Calculations on calcite-type ScBO3 [R-3c] (+2% biaxial strain in the (11-20) plane) with DFT-PBE yield a CBM effective mass of 1.61 m_0.